Computed values

Indium atoms randomly occupying tungsten lattice sites in wolfram [Im-3m, cubic] (12.0 per 100 lattice sites) was studied in DFT-PBEsol, where its typical nearest-neighbor distance d(In–In) equals 3.00 Å, its typical separation of In from its nearest W neighbour equals 2.77 Å and its typical nearest-neighbor distance d(W–W) equals 2.67 Å.
Within DFT-PBEsol, indium atoms randomly occupying aluminum lattice sites in copper dialuminide [I4/mcm, tetragonal] (24.8 per 100 lattice sites, or 37% of the Al sites) is found to have a typical nearest-neighbor distance d(In–In) of 3.05 Å, a typical separation of In from its nearest Cu neighbour of 2.67 Å, a typical separation of In from its nearest Al neighbour of 2.93 Å, a typical nearest-neighbor distance d(Cu–Cu) of 2.48 Å, a typical separation of Cu from its nearest Al neighbour of 2.55 Å and a typical nearest-neighbor distance d(Al–Al) of 2.79 Å.